Calculated properties

Formula  Symmetry  Method  Result
MnGa₂AlS₆  C2/c  DFT (r2SCAN)  elastic stiffness constant C11 137 GPa; elastic stiffness constant C12 45.6 GPa; elastic stiffness constant C13 50.0 GPa; elastic stiffness constant C22 148 GPa; elastic stiffness constant C23 55.5 GPa; elastic stiffness constant C33 137 GPa
MnPtCu₂  P4/mmm  DFT (r2SCAN)  m(Mn) 4.07 μ_B; m(Pt) 0.25 μ_B; m(Cu) 0.13 μ_B
Tl3Y2USe6  C2/m  r2SCAN+rVV10  m*_h,b 31 m_0; m_h at 5° to [100] 32 m_0
CsKSeS  P3m1  hybrid DFT (HSE06)  theoretical lowest direct bandgap 2.38 eV; theoretical energy gap including spin-orbit interaction 2.10 eV
Mg₂HfZr  P4mm  DFT (r2SCAN)  formation enthalpy -0.01 eV per atom
MoRu  Cmmm  DFT (r2SCAN)  mean Bader basin volume V_Bader of Mo 13.2 Å³; mean Bader basin volume V_Bader of Ru 16.0 Å³
Mn₂NbV₃O₁₂  P1  r2SCAN+U  elastic stiffness constant C44 46.3 GPa; elastic stiffness constant C55 57.7 GPa; elastic stiffness constant C66 51.3 GPa; elastic stiffness constant C14 -5.2 GPa; elastic stiffness constant C15 15.8 GPa; elastic stiffness constant C16 1.6 GPa
Ca2NiPt3Ge4  P-4m2  DFT (r2SCAN)  average volume per atom 18.2 Å3/atom